First-principles data

r2SCAN run on Tb4CoCd (F-43m) (remark: 4f moments left out) finished: net moment = 0.00 μB/atom
r2SCAN+rVV10 run on BeSi2Sb2 (R-3m) finished: net moment = 0.00 μB/atom